Relaxed structures from a DFT study of SiH3(NMe2) adsorbed on bare Cu(110)

They can include metastable forms and reference structures, such as a clean host or a free molecule. Learned potentials proposed many of the starting structures, and made any amorphous part.

A slab (C2Cu72H9NSi), relaxed in r2SCAN+rVV10 with the first 24 atoms held:
85
Lattice="10.07 0 0 0 10.6809 0 0 0 27" pbc="T T F"
Cu 1.259 1.78 5
Cu 3.776 1.78 5
Cu 6.294 1.78 5
Cu 8.811 1.78 5
Cu 1.259 5.34 5
Cu 3.776 5.34 5
Cu 6.294 5.34 5
Cu 8.811 5.34 5
Cu 1.259 8.901 5
Cu 3.776 8.901 5
Cu 6.294 8.901 5
Cu 8.811 8.901 5
Cu 0 0 6.259
Cu 2.518 0 6.259
Cu 5.035 0 6.259
Cu 7.553 0 6.259
Cu 0 3.56 6.259
Cu 2.518 3.56 6.259
Cu 5.035 3.56 6.259
Cu 7.553 3.56 6.259
Cu 0 7.121 6.259
Cu 2.518 7.121 6.259
Cu 5.035 7.121 6.259
Cu 7.553 7.121 6.259
Cu 1.259 1.781 7.502
Cu 3.776 1.783 7.505
Cu 6.296 1.79 7.511
Cu 8.812 1.787 7.502
Cu 1.259 5.338 7.499
Cu 3.777 5.334 7.501
Cu 6.294 5.332 7.511
Cu 8.814 5.336 7.503
Cu 1.259 8.902 7.5
Cu 3.772 8.906 7.494
Cu 6.295 8.902 7.511
Cu 8.82 8.899 7.498
Cu 7.55 7.101 8.749
Cu 2.519 0.016 8.787
Cu 5.044 0.024 8.751
Cu 7.557 0.016 8.752
Cu 10.066 0.013 8.772
Cu 0.004 3.56 8.76
Cu 2.517 3.558 8.759
Cu 5.03 3.561 8.757
Cu 7.562 3.56 8.758
Cu 0.001 7.106 8.793
Cu 2.522 7.109 8.762
Cu 5.032 7.107 8.756
Cu 1.258 8.901 10.011
Cu 3.821 8.922 9.984
Cu 8.772 8.887 9.999
Cu 1.264 1.766 10.067
Cu 3.779 1.782 10.071
Cu 6.302 1.803 10.063
Cu 8.829 1.778 10.072
Cu 3.766 5.341 10.069
Cu 6.287 5.317 10.06
Cu 8.817 5.338 10.067
Cu 1.262 5.352 10.063
Cu 6.294 8.903 10.052
Cu 5.071 0.017 11.189
Cu 7.549 0.013 11.18
Cu 0.009 3.561 11.197
Cu 2.515 3.555 11.195
Cu 5.031 3.56 11.207
Cu 7.564 3.562 11.206
Cu 5.042 7.116 11.187
Cu 7.516 7.097 11.172
Cu 2.557 7.162 11.209
Cu 10.044 10.641 11.238
Cu 2.591 0.004 11.279
Cu 10.016 7.12 11.28
Si 1.319 8.93 12.422
H 2.566 7.836 12.683
H 0.159 10.116 12.754
H 2.41 10.001 12.899
N 0.199 7.748 13.273
H 8.557 8.991 13.296
H 1.669 6.267 13.649
C 9.02 8.209 13.895
H 8.323 7.368 13.968
H 0.019 5.824 14.103
C 0.744 6.643 14.08
H 9.208 8.597 14.904
H 0.934 6.976 15.107

A slab (C2Cu72H9NSi), relaxed in r2SCAN+rVV10 with the first 24 atoms held:
85
Lattice="10.07 0 0 0 10.6809 0 0 0 27" pbc="T T F"
Cu 1.259 1.78 5
Cu 3.776 1.78 5
Cu 6.294 1.78 5
Cu 8.811 1.78 5
Cu 1.259 5.34 5
Cu 3.776 5.34 5
Cu 6.294 5.34 5
Cu 8.811 5.34 5
Cu 1.259 8.901 5
Cu 3.776 8.901 5
Cu 6.294 8.901 5
Cu 8.811 8.901 5
Cu 0 0 6.259
Cu 2.518 0 6.259
Cu 5.035 0 6.259
Cu 7.553 0 6.259
Cu 0 3.56 6.259
Cu 2.518 3.56 6.259
Cu 5.035 3.56 6.259
Cu 7.553 3.56 6.259
Cu 0 7.121 6.259
Cu 2.518 7.121 6.259
Cu 5.035 7.121 6.259
Cu 7.553 7.121 6.259
Cu 1.259 1.777 7.503
Cu 3.775 1.784 7.491
Cu 6.299 1.784 7.496
Cu 8.809 1.775 7.502
Cu 1.256 5.344 7.508
Cu 3.776 5.339 7.511
Cu 6.29 5.339 7.506
Cu 8.815 5.347 7.493
Cu 1.259 8.894 7.505
Cu 3.782 8.896 7.503
Cu 6.297 8.898 7.505
Cu 8.803 8.901 7.512
Cu -0.001 10.662 8.75
Cu 2.516 10.662 8.744
Cu 5.042 10.679 8.737
Cu -0.001 3.567 8.76
Cu 2.511 3.568 8.755
Cu 5.029 3.564 8.789
Cu 7.566 3.575 8.768
Cu 2.523 7.114 8.751
Cu 5.035 7.113 8.759
Cu 7.544 7.118 8.765
Cu 10.065 7.138 8.757
Cu 7.548 10.672 8.814
Cu 1.254 1.781 10.04
Cu 3.756 1.776 10.005
Cu 6.307 1.8 10.001
Cu 8.827 1.764 10.007
Cu 8.821 5.36 10.024
Cu 1.269 5.35 10.051
Cu 3.797 5.318 10.09
Cu 6.287 5.313 10.076
Cu 1.248 8.886 10.064
Cu 3.759 8.875 10.052
Cu 6.29 8.901 10.067
Cu 8.778 8.923 10.099
Cu 4.966 10.667 11.122
Cu 0.022 3.573 11.221
Cu 2.525 3.553 11.173
Cu 2.516 7.108 11.201
Cu 5.036 7.116 11.198
Cu 7.544 7.106 11.196
Cu 10.061 7.127 11.197
Cu 2.487 10.673 11.177
Cu 10.064 10.68 11.176
Cu 7.481 0.068 11.318
Cu 5.059 3.476 11.309
Cu 7.633 3.599 11.297
H 8.895 3.579 12.324
H 4.927 2.55 12.868
Si 6.502 2.593 12.975
N 7.018 0.851 13.206
H 5.047 0.072 13.364
H 9.036 1.42 13.508
C 6.004 0.036 13.904
H 6.33 9.674 13.947
C 8.275 0.805 13.991
H 8.633 10.454 14.04
H 6.663 3.174 14.344
H 5.831 0.405 14.924
H 8.114 1.174 15.012

A slab (C2Cu72H9NSi), relaxed in rev-vdW-DF2 with the first 24 atoms held:
85
Lattice="10.204 0 0 0 10.8229 0 0 0 27.3591" pbc="T T F"
Cu 1.276 1.804 5.066
Cu 3.826 1.804 5.066
Cu 6.378 1.804 5.066
Cu 8.928 1.804 5.066
Cu 1.276 5.411 5.066
Cu 3.826 5.411 5.066
Cu 6.378 5.411 5.066
Cu 8.928 5.411 5.066
Cu 1.276 9.019 5.066
Cu 3.826 9.019 5.066
Cu 6.378 9.019 5.066
Cu 8.928 9.019 5.066
Cu 0 0 6.342
Cu 2.551 0 6.342
Cu 5.102 0 6.342
Cu 7.653 0 6.342
Cu 0 3.607 6.342
Cu 2.551 3.607 6.342
Cu 5.102 3.607 6.342
Cu 7.653 3.607 6.342
Cu 0 7.216 6.342
Cu 2.551 7.216 6.342
Cu 5.102 7.216 6.342
Cu 7.653 7.216 6.342
Cu 1.275 1.806 7.603
Cu 3.826 1.807 7.605
Cu 6.379 1.815 7.611
Cu 8.929 1.812 7.602
Cu 1.275 5.41 7.6
Cu 3.827 5.405 7.6
Cu 6.377 5.402 7.611
Cu 8.931 5.408 7.604
Cu 1.275 9.02 7.602
Cu 3.821 9.025 7.594
Cu 6.378 9.021 7.612
Cu 8.937 9.017 7.598
Cu 2.551 0.016 8.901
Cu 5.111 0.026 8.862
Cu 7.656 0.017 8.863
Cu 10.199 0.014 8.886
Cu 0.004 3.609 8.875
Cu 2.55 3.607 8.873
Cu 5.095 3.609 8.871
Cu 7.662 3.609 8.872
Cu 0 7.202 8.913
Cu 2.554 7.204 8.877
Cu 5.098 7.201 8.867
Cu 7.649 7.196 8.859
Cu 1.273 9.021 10.146
Cu 3.873 9.041 10.113
Cu 8.885 9.006 10.13
Cu 1.281 1.789 10.202
Cu 3.829 1.808 10.202
Cu 6.385 1.83 10.193
Cu 8.946 1.803 10.202
Cu 1.276 5.428 10.201
Cu 3.814 5.414 10.201
Cu 6.369 5.386 10.189
Cu 8.935 5.41 10.2
Cu 6.376 9.023 10.182
Cu 5.141 0.019 11.336
Cu 7.645 0.016 11.325
Cu 0.008 3.608 11.348
Cu 2.547 3.604 11.345
Cu 5.109 7.211 11.334
Cu 7.61 7.19 11.313
Cu 2.636 0.006 11.421
Cu 5.096 3.609 11.357
Cu 7.663 3.61 11.356
Cu 10.139 7.221 11.434
Cu 2.592 7.26 11.351
Cu 10.17 10.787 11.377
Si 1.339 9.057 12.581
H 2.58 7.951 12.838
H 0.179 10.245 12.902
H 2.433 10.13 13.062
N 0.205 7.872 13.44
H 8.709 9.152 13.47
H 1.688 6.395 13.832
C 9.171 8.362 14.074
H 8.454 7.529 14.165
H 0.029 5.955 14.313
C 0.758 6.78 14.265
H 9.379 8.759 15.084
H 0.959 7.135 15.292

A slab (C2Cu72H9NSi), relaxed in vdW-DF2 with the first 24 atoms held:
85
Lattice="10.6168 0 0 0 11.2608 0 0 0 28.4661" pbc="T T F"
Cu 1.327 1.877 5.271
Cu 3.981 1.877 5.271
Cu 6.636 1.877 5.271
Cu 9.289 1.877 5.271
Cu 1.327 5.63 5.271
Cu 3.981 5.63 5.271
Cu 6.636 5.63 5.271
Cu 9.289 5.63 5.271
Cu 1.327 9.384 5.271
Cu 3.981 9.384 5.271
Cu 6.636 9.384 5.271
Cu 9.289 9.384 5.271
Cu 0 0 6.599
Cu 2.655 0 6.599
Cu 5.308 0 6.599
Cu 7.963 0 6.599
Cu 0 3.753 6.599
Cu 2.655 3.753 6.599
Cu 5.308 3.753 6.599
Cu 7.963 3.753 6.599
Cu 0 7.508 6.599
Cu 2.655 7.508 6.599
Cu 5.308 7.508 6.599
Cu 7.963 7.508 6.599
Cu 1.327 1.878 7.922
Cu 3.981 1.877 7.923
Cu 6.636 1.877 7.923
Cu 9.289 1.877 7.923
Cu 1.322 5.641 7.925
Cu 3.98 5.631 7.921
Cu 6.636 5.629 7.923
Cu 9.297 5.639 7.925
Cu 1.322 9.374 7.922
Cu 3.981 9.384 7.922
Cu 6.635 9.386 7.923
Cu 9.297 9.377 7.923
Cu 5.308 0.006 9.219
Cu 7.963 0 9.216
Cu 5.308 3.748 9.219
Cu 0 3.759 9.213
Cu 2.651 3.757 9.216
Cu 7.966 3.755 9.217
Cu 2.653 7.507 9.223
Cu 5.309 7.507 9.213
Cu 7.965 7.508 9.202
Cu 0.001 11.258 9.214
Cu 2.653 11.259 9.214
Cu -0.001 7.508 9.318
Cu 1.331 1.877 10.615
Cu 3.982 1.88 10.625
Cu 6.636 1.878 10.627
Cu 9.286 1.876 10.617
Cu 1.319 5.645 10.638
Cu 3.989 5.612 10.615
Cu 6.631 5.606 10.614
Cu 9.295 5.64 10.635
Cu 1.327 9.373 10.625
Cu 3.989 9.398 10.617
Cu 6.629 9.406 10.617
Cu 9.288 9.38 10.626
Cu 7.91 7.502 11.726
Cu 2.652 0.006 11.775
Cu 5.307 0.01 11.794
Cu 7.966 0.005 11.786
Cu 10.615 0.007 11.772
Cu 0.001 3.739 11.768
Cu 5.308 3.745 11.796
Cu 2.649 3.755 11.783
Cu 7.968 3.752 11.786
Cu 2.709 7.497 11.755
Cu 5.32 7.504 11.768
Cu 10.602 7.532 11.939
H 2.62 7.596 14.049
N 10.588 7.547 14.225
H 0.732 5.552 14.314
H 9.585 5.666 14.254
H 8.483 7.858 14.329
H 9.443 9.343 14.367
H 1.478 9.732 14.401
C 10.487 6.116 14.673
C 9.396 8.313 14.722
Si 1.514 8.301 14.751
H 10.441 6.048 15.768
H 9.345 8.305 15.819
H 1.661 8.13 16.222

A slab (C2Cu72H9NSi), relaxed in rev-vdW-DF2 with the first 24 atoms held:
85
Lattice="10.204 0 0 0 10.8229 0 0 0 27.3591" pbc="T T F"
Cu 1.276 1.804 5.066
Cu 3.826 1.804 5.066
Cu 6.378 1.804 5.066
Cu 8.928 1.804 5.066
Cu 1.276 5.411 5.066
Cu 3.826 5.411 5.066
Cu 6.378 5.411 5.066
Cu 8.928 5.411 5.066
Cu 1.276 9.019 5.066
Cu 3.826 9.019 5.066
Cu 6.378 9.019 5.066
Cu 8.928 9.019 5.066
Cu 0 0 6.342
Cu 2.551 0 6.342
Cu 5.102 0 6.342
Cu 7.653 0 6.342
Cu 0 3.607 6.342
Cu 2.551 3.607 6.342
Cu 5.102 3.607 6.342
Cu 7.653 3.607 6.342
Cu 0 7.216 6.342
Cu 2.551 7.216 6.342
Cu 5.102 7.216 6.342
Cu 7.653 7.216 6.342
Cu 1.277 1.809 7.6
Cu 3.829 1.806 7.613
Cu 6.376 1.805 7.602
Cu 8.929 1.806 7.607
Cu 1.273 5.402 7.611
Cu 3.834 5.411 7.601
Cu 6.379 5.418 7.605
Cu 8.924 5.413 7.603
Cu 1.278 9.019 7.604
Cu 3.834 9.018 7.602
Cu 6.374 9.016 7.63
Cu 8.925 9.021 7.595
Cu 0.007 0.019 8.874
Cu 2.551 0.014 8.862
Cu 5.106 0.006 8.88
Cu 7.653 0.007 8.885
Cu 2.557 3.596 8.865
Cu 5.106 3.61 8.872
Cu 7.65 3.616 8.873
Cu 10.2 3.603 8.87
Cu 0.002 7.202 8.866
Cu 2.554 7.203 8.855
Cu 5.103 7.213 8.927
Cu 7.649 7.213 8.905
Cu 3.803 9.026 10.145
Cu 8.964 9.02 10.107
Cu 1.273 1.796 10.19
Cu 3.858 1.783 10.216
Cu 6.389 1.795 10.191
Cu 8.915 1.807 10.185
Cu 1.274 5.383 10.184
Cu 3.821 5.396 10.185
Cu 6.377 5.438 10.207
Cu 8.921 5.414 10.2
Cu 1.274 9.043 10.177
Cu 6.378 9.017 10.216
Cu 2.56 0.009 11.323
Cu 2.558 3.589 11.339
Cu 5.111 3.607 11.342
Cu 7.647 3.615 11.343
Cu 10.2 3.602 11.342
Cu 0.022 7.21 11.325
Cu 2.504 7.2 11.298
Cu 10.18 0.005 11.403
Cu 5.007 7.19 11.425
Cu 7.711 7.246 11.391
Cu 5.163 10.774 11.397
Cu 7.674 10.784 11.451
H 8.951 10.795 12.496
Si 6.587 8.985 12.815
H 7.75 7.863 12.944
N 5.212 7.864 13.342
H 3.763 9.417 13.285
H 6.434 6.19 13.821
C 4.078 8.592 13.944
H 3.22 7.913 14.081
H 6.956 9.635 14.135
C 5.623 6.783 14.264
H 4.764 6.117 14.448
H 4.363 9.012 14.928
H 5.966 7.198 15.23

A slab (C2Cu72H9NSi), relaxed in vdW-DF2 with the first 24 atoms held:
85
Lattice="10.6168 0 0 0 11.2608 0 0 0 28.4661" pbc="T T F"
Cu 1.327 1.877 5.271
Cu 3.981 1.877 5.271
Cu 6.636 1.877 5.271
Cu 9.289 1.877 5.271
Cu 1.327 5.63 5.271
Cu 3.981 5.63 5.271
Cu 6.636 5.63 5.271
Cu 9.289 5.63 5.271
Cu 1.327 9.384 5.271
Cu 3.981 9.384 5.271
Cu 6.636 9.384 5.271
Cu 9.289 9.384 5.271
Cu 0 0 6.599
Cu 2.655 0 6.599
Cu 5.308 0 6.599
Cu 7.963 0 6.599
Cu 0 3.753 6.599
Cu 2.655 3.753 6.599
Cu 5.308 3.753 6.599
Cu 7.963 3.753 6.599
Cu 0 7.508 6.599
Cu 2.655 7.508 6.599
Cu 5.308 7.508 6.599
Cu 7.963 7.508 6.599
Cu 1.332 1.877 7.914
Cu 3.984 1.879 7.919
Cu 6.63 1.876 7.915
Cu 9.286 1.872 7.918
Cu 1.325 5.621 7.917
Cu 3.989 5.632 7.922
Cu 6.629 5.634 7.925
Cu 9.289 5.625 7.92
Cu 1.331 9.387 7.91
Cu 3.993 9.385 7.911
Cu 6.622 9.386 7.91
Cu 9.288 9.392 7.913
Cu 0.002 0.013 9.237
Cu 2.659 0.011 9.217
Cu 0.004 3.745 9.216
Cu 2.663 3.756 9.221
Cu 5.306 3.756 9.234
Cu 7.947 3.761 9.221
Cu 0.005 7.496 9.208
Cu 2.656 7.491 9.189
Cu 7.956 7.491 9.201
Cu 5.309 0.008 9.272
Cu 7.952 0.009 9.25
Cu 5.306 7.501 9.318
Cu 4.006 1.838 10.644
Cu 6.629 1.828 10.648
Cu 1.322 1.859 10.627
Cu 9.277 1.898 10.583
Cu 1.323 5.6 10.612
Cu 9.288 5.603 10.615
Cu 1.295 9.416 10.601
Cu 3.954 9.382 10.551
Cu 6.668 9.389 10.561
Cu 9.299 9.374 10.558
Cu 3.996 5.654 10.667
Cu 6.611 5.657 10.657
Cu 2.583 7.516 11.695
Cu 8.008 7.504 11.726
Cu -0.001 3.74 11.783
Cu 2.666 3.734 11.772
Cu 5.309 3.737 11.787
Cu 7.942 3.75 11.777
Cu 10.608 7.495 11.764
Cu 2.638 11.245 11.766
Cu 10.593 0.009 11.878
Cu 5.301 7.603 11.949
Cu 5.329 11.155 11.922
Cu 8.012 11.244 11.889
H 9.318 0.021 12.936
N 5.24 8.278 14.009
H 3.151 8.737 14.035
Si 5.731 10.092 13.973
H 7.197 7.532 14.435
H 7.145 10.019 14.44
H 3.547 7.067 14.497
C 3.861 8.11 14.579
H 5.882 6.389 14.764
C 6.183 7.439 14.824
H 4.986 10.67 15.139
H 3.838 8.403 15.636
H 6.179 7.75 15.876
